Calculated properties

beta-Ga2O3 [C2/m], Be on Ga's site next to Ca on Ga's site, charge 0, at a 6-fold site of Ga and a 4-fold site of Ga, C1 symmetry by r2SCAN meta-GGA → mean Be–O distance (defect Be to 2 O neighbours) 1.570 Å, O-O bond distance at the defect site 1.509 Å, total spin magnetic moment 0 μ_B